| Compound | Symmetry | Case | Theory | Remark | Result |
|---|---|---|---|---|---|
| LaPtGe₃ | I4mm | (100) surface plane, 4.5 Å slab | SevenNet-l3i5 (machine-learned potential) | - | surface formation energy 0.62 J/m2 |
| Fe₃Co₃Ni | R3m | - | MEAM (force field) | without LO-TO splitting | highest-frequency Γ mode without LO–TO splitting 280 cm-1 |